With r²SCAN+rVV10, we obtain for an YNi2(110)/Ti3AlN(110) stack an interfacial work of separation of 4.43 J/m², a shortest nearest-neighbor distance across the interface of 2.46 Å and a contact potential difference (CPD) of 0.60 eV.

With r²SCAN+rVV10, we obtain for a copper indium diselenide (110)/InGaP2(100) [zincblende (110)] stack an interfacial work of separation of 1.46 J/m², a distance between the closest film and substrate atoms of 2.21 Å and an interface dipole potential step of -0.08 eV.

With r²SCAN+rVV10, we obtain for a Ta2GaC(0001)/copper indium oxide (11-20) stack a shortest nearest-neighbor distance across the interface of 2.05 Å and an interface dipole barrier of 0.99 eV.

With r²SCAN+rVV10 with HSE06 band edges, we obtain for the PtCoO2(01-12)/AgCu2PS4(110) interface (remark: this method failed a lab check: a barrier's change between two metals on one substrate) an electron Schottky barrier of 1.62 eV and a hole Schottky barrier of 0.88 eV.

With r²SCAN+rVV10, we obtain for a dihafnium silicide (211)/Ba2NF(10-14) stack (remark: this method failed a lab check: work of separation) an interfacial work of separation of 1.88 J/m².

Calculations on Pnma Pd3B(010) on Fm-3m Na2Se(111) with r²SCAN+rVV10 with HSE06 band edges (remark: this method failed a lab check: a barrier's change between two metals on one substrate) yield an electron Schottky barrier of 0.54 eV and a hole Schottky barrier of 2.41 eV.

Calculations on a radium(100)/cobalt aluminide (110) stack with r²SCAN+rVV10 yield an interfacial work of separation of 1.58 J/m², a shortest nearest-neighbor distance across the interface of 2.70 Å and a contact potential difference (CPD) of -2.70 eV.

With r²SCAN+rVV10, we obtain for Cu(001) on C(110) (diamond structure) (remark: this method failed its lab check) an interfacial work of separation of 3.52 J/m², a work of adhesion (lesser of the work of separation and twice the metal surface energy) of 3.52 J/m² and an angle of contact of 42 deg. When Cu on C (graphite) is measured, the work of adhesion is 0.315 J/m² (liquid metal, contact angle).

With a dielectric-dependent hybrid with spin–orbit coupling, we obtain for the calcium zirconate/strontium hafnate interface, strained to Sr0.5Ca0.5Zr0.75Sn0.25O3 (001) a valence band offset (CaZrO3 relative to SrHfO3) of 0.022 eV, a calculated band gap of CaZrO3 of 6.104 eV and a calculated band gap of SrHfO3 of 6.389 eV.

Calculations on Zr2Rh on GaN(000-1) with r2SCAN yield an interfacial energy σ of -1.39 J/m².

With r2SCAN, we obtain for diyttrium carbide on a silicon(100) substrate an interfacial energy σ of 0.13 J/m².

Calculations on FeI2 (2L) with r²SCAN+rVV10 (remark: this method failed a lab check: normal stiffness) yield a kn of 38.2 GPa/nm.